DFT (PBEsol) run on Pt diffusion in bulk fcc Rh (remark: the same calculation in r2SCAN missed its lab check) finished: diffusion activation energy Q, including any defect formation = 3.98 eV
r2SCAN meta-GGA run on grain boundary diffusion of Cu along the Σ3(112)[1-10] symmetric tilt boundary of fcc Ir (remark: this method missed its lab check) finished: total activation energy for diffusion along [1-10] = 3.19 eV, total activation energy for diffusion along [11-1] = 3.22 eV